First-principles data

HSE06 run on monoclinic HfO2, Na_i migration, charge state +1 finished: barrier to migration along the (-1 0 2) plane = 2.69 eV
r2SCAN run on V2PdPt3 (space group Pmm2), (110) face, outermost layer V2PdPt3, subsurface V2PdPt3 finished: outward displacement of the outermost Pt atoms relative to the slab centre = -0.03 Å, outward displacement of the outermost Pd atoms relative to the slab centre = 0.04 Å, outward displacement of the outermost V atoms relative to the slab centre = -0.06 Å
HSE06 run on Pb9O4Br10 (space group P4/n), (110) face, outermost layer a half layer of Br, subsurface PbBr, from the bulk band edges finished: ionisation energy = 7.08 eV
r2SCAN with HSE06 band edges run on Al7BN8 (space group Cm), Sn on Al's site, site 4b at 0.34 0.24 0.17 finished: no. of unpaired electrons for defect charge +1 = 0.00, no. of unpaired electrons for defect charge 0 = 1, no. of unpaired electrons for defect charge -1 = 0.00
r2SCAN run on YAgSn (space group P63mc), (10-10) face, outermost layer a half layer of Y, subsurface AgSn finished: direction-averaged surface stress (tensile positive) = -0.6 N/m
r2SCAN run on LaPt5 (space group P6/mmm), (10-11) face, outermost layer a half layer of Pt, subsurface Pt and Pt and, on the other side, outermost layer a half layer of Pt, subsurface LaPt2 finished: mean surface excess energy per unit area = 1.81 J/m^2, mean tensile surface stress averaged over in-plane directions = 1.9 N/m
r2SCAN+rVV10 run on AlTeSe4 (space group P2/m) finished: D(EF) with spin-orbit interaction = 0.31 per eV per atom
r2SCAN run on fcc La (space group Fm-3m), neutral La vacancy, La-rich finished: unrelaxed E_form = 1.54 eV
r2SCAN run on ZrTa4Nb5 (space group P4/mmm), (001) face, outermost layer Nb, subsurface Ta finished: WF = 3.59 eV
r2SCAN with HSE06 band edges run on Cu4Zr7S16 (space group R3m), interstitial Zr (Zr_i) finished: (+1/0) charge transition level above the VBM = 1.08 eV, (+1/0) charge transition level below the CBM = 0.01 eV
r2SCAN+rVV10 with HSE06 band edges run on Li2In2SiSe6 (space group Cc), H in an interstitial position (H_i), in the growth limit that most favours this defect finished: midgap formation energy = 1.30 eV
r2SCAN+rVV10 run on chalcopyrite CdSnP2 (space group I-42d), (101) face, outermost layer a half layer of P, subsurface Cd, P and Sn, from the bulk band edges finished: EA = 4.09 eV; vs observed: CdSnP2 (chalcopyrite, I-42d): electron affinity = 4.41 eV